DFT results

Within DFT (LDA), α-NaOH (Cmcm) (-4.5% uniaxial strain along [010], other dimensions held) is found to have a calculated minimum direct band gap of 2.789 eV. Within HSE06@PBE, Mg2Zn2S3Se (P3m1) is found to have a calculated minimum direct band gap of 3.029 eV.